First-principles data

BiAl2Se4 [P4/nnc], start: r²SCAN | G₀W₀@r2SCAN | minimum direct gap from r²SCAN-based G₀W₀ 3.47 eV | offset of the smallest direct gap above the band gap in G0W0 starting from r2SCAN 0.05 eV